Simulation summary

Within MS-B86bl, P substituting for S (site 2 of 3) in K3HWOS4 (space group Pmn21) (1 in 16) (remark: doubtful: it includes the strain energy of another functional's geometry) is found to have a substitution energy of 2.5 eV.
Within PET-OMAD-S (machine-learned potential), Ir1 Rh5 V1 W1 (space group Amm2, no. 38) is found to have a transverse speed of sound in a polycrystal of 3.183 km/s and an elastic Debye temperature of 442.7 K.
Within HSE06, Ag1 Cu3 P4 Se4 (space group Pm, no. 6) (remark: doubtful: it includes the strain energy of another functional's geometry) is found to have a formation energy of -0.2 eV per atom.
Within SevenNet-0 (machine-learned potential), Nb on the Rh site (Nb_Rh) in Rh1 V1 (space group P4/mmm, no. 123) (site fraction 1/16) is found to have a substitution energy of 0.6 eV.
Within HSE12s, Bi1 La1 Te1 (space group Pnma, no. 62) is found to have a calculated smallest direct gap of 0.712 eV.
Within PBEsol+DMFT, the (110) surface of NiMoO4 (space group Cmcm) (4.7 Å film) is found to have a largest lasting moment of a d shell in the paramagnet of 1.851 μB and a largest instantaneous moment of a d shell of 1.897 μB.
Al4 Ga1 Rh1 Sc1 (space group P4/mmm, no. 123) was studied in PBEsol, where its density of states within about 0.4 eV of the Fermi level equals 0.291 states/eV per atom.
Within HSE06, a neutral Mg vacancy (V_Mg) (12-fold site) in Mg2 Rh1 Zr1 (space group P4mm, no. 99) (32-atom supercell, elemental reference states) (remark: doubtful: it includes the strain energy of another functional's geometry) is found to have a formation energy of 1.4 eV.